Simulation summary

| Formula | Symmetry | Theory | Remark | Compression modulus [GPa] |
|---|---|---|---|---|
| NiFeMn2 | I-4m2 | SevenNet-l3i5 (machine-learned potential) | doubtful: it relaxed to a cell whose proportions differ from the given one's by over 8% | 178 |
| AgY2Mg | P4/mmm | PBEsol | - | 55 |
| BaAu3Si | I4mm | PET-OMat-S (machine-learned potential) | - | 70 |
| Zr2HfN3 | P21/m | PBEsol | - | 273 |
| CuSbSe | Pmn21 | PET-MAD-S 1.6 (machine-learned potential) | - | 68 |
| ScHfAu4 | P4/mmm | PET-OMAD-S (machine-learned potential) | - | 145 |
| PbSnMnZr6 | P-6 | PBEsol | - | 111 |
| GaHf5 | Cmmm | PBEsol | - | 114 |
| Mo2Ti3Ta | P4/mmm | r2SCAN | - | 157 |
| Mn2NbHf | P4/mmm | PBEsol | - | 204 |
| BiIrSb | P21/c | PET-OMat-S (machine-learned potential) | - | 103 |
| Fe5Mn3 | Pmm2 | MEAM (force field) | - | 158 |
| AlNi2Hf2As | I-42d | PBEsol | - | 147 |
| Ca3PClBr2 | P4/mmm | r2SCAN | - | 41 |
| KNaTl2Cl8 | I-4 | PET-OMAD-S (machine-learned potential) | - | 14 |
| Sn2CdZnO6 | R3 | MACE-MPA-0 (machine-learned potential) | - | 161 |
| AlCuCo | P3m1 | EAM (force field) | doubtful: it relaxed to a cell whose proportions differ from the given one's by over 8% | 83 |
| Pt12V3Ta | Fmm2 | PET-OMAD-S (machine-learned potential) | - | 267 |
| ZnCoRhMn | F-43m | r2SCAN | doubtful | 134 |
| PdRhAs | P4/nmm | PBEsol | - | 182 |
| Al5GaFe4 | P4/mmm | PBEsol | - | 151 |
| Ir2B3 | P63/mmc | PET-OMat-S (machine-learned potential) | - | 275 |
| BiAu2Sr2 | Cmmm | PET-OMat-S (machine-learned potential) | - | 40 |
| Al4Cu2Ti | R3m | PET-OMAD-S (machine-learned potential) | - | 100 |
| TiTa2HfSi2 | Pmc21 | r2SCAN | - | 185 |
| InCu2Pt3 | Cmmm | PBEsol | - | 207 |
| Hf3Zr3GeSi2 | P-62m | PET-MAD-S 1.6 (machine-learned potential) | - | 120 |
| YLa4Mg3 | P4/mmm | PBEsol | - | 36 |
| NaIBr3 | P-1 | PET-OMat-S (machine-learned potential) | - | 8 |
| Ti2HfBa3O9 | Amm2 | MACE-MPA-0+D3(BJ) (machine-learned potential) | - | 130 |
| Ir2Sr3BaO9 | P-3m1 | MACE-MPA-0 (machine-learned potential) | - | 80 |
| Al2Ag2Sr | I4/mmm | MACE-MPA-0 (machine-learned potential) | - | 53 |